Calculated properties

With rev-vdW-DF2 on r²SCAN+rVV10 geometries, we obtain for single Cu atom on unsupported graphene with one V_C point defect (remark: not checked against measurements; leaving the opening costs more) a barrier to pass through the sheet from where it lands of 1.13 eV.